DFT results

With transition-state theory on r2SCAN+rVV10, we obtain for the reaction [C6H6N]* + MoO2Cl2 → Cl* + [C6H6N]MoO2Cl at a full inhibitor layer of aniline (bound by aniline → C6H6N* + ½ H2; 3.7 per nm²) on clean (110) surface of copper (1.08 nm² cell, gas at 10 Pa) (remark: not checked against measurements; from a constrained structure, not a true saddle; the top may be a constrained point on the way into the layer; with estimated vibrations) an Arrhenius activation energy Ea with the adsorbed state as initial state, T = 400 °C of 0.44 eV, a log₁₀ of the Arrhenius prefactor for the surface reaction starting from the adsorbed state, in s⁻¹, at 400 °C of 12.2, a log10 of the rate constant from the adsorbed state in s⁻¹ at 400 °C of 8.9 and a lg of the reactive collision probability at the surface at 400 °C of -2.9.

With transition-state theory on r2SCAN+rVV10, we obtain for the reaction HfCl4 → HfCl3* + Cl* at a full inhibitor layer of (dimethylamino)trimethylsilane (bound by SiMe3(NMe2) → SiC5H14N* + ½ H2; 2.2 per nm²), less one molecule per cell, on clean (10-10) surface of ruthenium (0.92 nm² cell, gas at 10 Pa) (remark: not checked against measurements; r2SCAN+rVV10's magnetism here may be an artefact; with estimated vibrations) an Arrhenius activation energy Ea with the adsorbed state as initial state, T = 250 °C of 0.27 eV, a log₁₀ of the Arrhenius prefactor for the surface reaction starting from the adsorbed state, in s⁻¹, at 250 °C of 13.1, a log10 of the rate constant from the adsorbed state in s⁻¹ at 250 °C of 10.5, a lg(k_rev/s⁻¹), T = 250 °C of 9.6 and a log10(r_fwd / s⁻¹) per site at 250 °C, reverse reaction neglected of 4.1.